Calculations on orthorhombic K₂LiAlAs₂ (space group Ibam, No. 72) with Boltzmann equation in r2SCAN+rVV10 yield a coherence fraction κ_C/(κ_P + κ_C) at 300 K from r2SCAN BTE calculations of 4.00 %, a max/min LTC anisotropy at 300 K (DFT-r2SCAN + BTE) of 2.87, a κ_lat along the lowest-conductivity axis (T = 300 K, BTE, r²SCAN) of 1.79 W/(m K), a mean relative phonon linewidth at 300 K (BTE, r2SCAN) of 1.30 % and a direction-averaged lattice thermal conductivity κ_L at 300 K from dispersion-corrected r2SCAN of 3.62 W/(m K).
With r2SCAN+rVV10, we obtain for orthorhombic SiSe2 (space group Ibam) (temperature: 300, grain: 1) a r2SCAN BTE lattice thermal conductivity along c at 300 K of 15.07 W/(m K).
Calculations on orthorhombic BaCdS₂ (space group Pnma, No. 62) with PBEsol, with the gap widened to HSE06's yield an ion-clamped dielectric constant (E_g increased to the HSE06 value) of 5.4 and a total (electronic + ionic) dielectric constant with the gap shifted to that of HSE06 of 65.6.
Calculations on cubic OsSn (space group P2₁3, No. 198) with Boltzmann equation in r2SCAN yield a coherence fraction κ_C/(κ_P + κ_C) at 300 K from r2SCAN BTE calculations of 3.53 %, a max/min LTC anisotropy at 300 K (DFT-r2SCAN + BTE) of 1.00, a κ_lat along the lowest-conductivity axis (T = 300 K, BTE, r²SCAN) of 3.41 W/(m K), a mean relative phonon linewidth at 300 K (BTE, r2SCAN) of 1.46 %, an orientation-averaged phonon thermal conductivity at 300 K from r²SCAN Boltzmann transport calculations of 3.41 W/(m K) and a direction-averaged κ_L (r2SCAN, 300 K, 50 nm grains) of 2.2 W/(m K).
With Boltzmann equation in r2SCAN, with O's mass set to 128, we obtain for rhombohedral Ni₂FeSbO₆ (space group R3, No. 146) (temperature: 300, mass of: O, mass: 128.0) (remark: without scattering by spins) a κ_l,avg (300 K, BTE, r2SCAN, mass of one element modified) of 6.30 W/(m K), a largest principal value of the r2SCAN BTE lattice thermal conductivity tensor at 300 K with the mass of one element artificially altered of 6.41 W/(m K), a r2SCAN BTE phonon thermal conductivity κ_ph in the direction of poorest heat conduction at 300 K, with one element assigned a different mass of 6.07 W/(m K), a r2SCAN-BTE phonon thermal conductivity anisotropy factor (highest/lowest direction) at 300 K after changing the atomic mass of one element of 1.05, a direction-averaged κ_L at 300 K without isotope scattering (r2SCAN phonon BTE, modified atomic mass for one element) of 6.31 W/(m K) and a κ_ph,a (300 K, r2SCAN BTE, modified mass for one atomic species) of 6.41 W/(m K).
Calculations on La2Rh2Sn (space group C2/c) with DFT-r2SCAN yield a mean atomic volume of 23.5 Å³/atom.
Calculations on cubic YbPd₃ (space group Pm3̄m, No. 221) with DFT-r2SCAN yield a theoretical density of 12.08 g cm⁻³, an E_hull (compound itself excluded from the hull) of -91 meV/atom, an E_coh per atom of 4.31 eV per atom and an electronic density of states at the Fermi level N(E_F) of 1.78 per eV per atom.
With DFT-r2SCAN, we obtain for cubic Ti(CO₃)₂ (space group Pa3̄, No. 205) a theoretical density of 2.62 g cm⁻³, an E_hull (compound itself excluded from the hull) of 39 meV/atom and an E_coh per atom of 6.09 eV per atom.
With PBEsol, from the optical spectrum, we obtain for Ti6SnSb (space group Pm-3) (wavelength: 633, thickness: 10) a Drude plasma frequency of 3.50 eV.
Calculations on cubic Er₆Cu₁₆Al₇ (space group Fm3̄m, No. 225) with DFT-r2SCAN yield a mean atomic volume of 15.5 Å³/atom.
Calculations on the (101̄2) face of hexagonal V₅GaC₂ (space group P6₃/mmc, No. 194) with r2SCAN+rVV10 yield a specific surface energy of 2.81 J/m2.
With Boltzmann equation in PET-MAD, on a structure that the potential relaxed and DFT didn't, we obtain for cubic Mg₃N₂ (space group Ia3̄, No. 206) (temperature: 300, grain: 50) an average lattice thermal conductivity at 300 K from the Boltzmann transport equation with a machine-learned potential of 14.23 W/(m K), a lattice contribution to the thermal conductivity at 300 K, maximum over all directions (Boltzmann transport, machine-learnt potential) of 14.23 W/(m K), a Boltzmann-transport lattice thermal conductivity κ_l along the poorest-conducting direction at 300 K from a machine-learned force field of 14.23 W/(m K), a ratio of κ_L along the most conductive direction to that along the least conductive at 300 K (Boltzmann transport, ML interatomic potential) of 1.00, a mean phonon thermal conductivity κ_ph at 300 K for isotopically pure material (Boltzmann transport, machine-learned force field) of 14.52 W/(m K) and an average phonon linewidth-to-frequency ratio at 300 K from the Boltzmann transport equation with a machine-learned interatomic potential of 1.16 %.
With DD-r2SCANH, we obtain for cristobalite-type BPO4 (space group I-4) an energy by which the lowest direct gap exceeds the band gap with the DD-r2SCANH functional of 0.25 eV.
Calculations on SrPtIn (space group Pnma) with DFT-r2SCAN yield a modulus of rigidity of 28 GPa and an E of 74 GPa.
Calculations on tetragonal CuBS₂ (space group I4̄2d, No. 122) with Boltzmann equation in r2SCAN yield a coherence fraction κ_C/(κ_P + κ_C) at 300 K from r2SCAN BTE calculations of 2.00 %, a max/min LTC anisotropy at 300 K (DFT-r2SCAN + BTE) of 1.17, a κ_lat along the lowest-conductivity axis (T = 300 K, BTE, r²SCAN) of 10.98 W/(m K), a mean relative phonon linewidth at 300 K (BTE, r2SCAN) of 1.60 % and an average lattice thermal conductivity at 300 K (r2SCAN) of 11.59 W/(m K).
Calculations on orthorhombic MgTi₂N₃ (space group Immm, No. 71) with r2SCAN, for the best-conducting or the mean polarisation (remark: above a zero of ε1 at 1.79 eV that is too damped to count) yield a first plasmon energy E_p (best-conducting or mean polarisation) of 10.88 eV.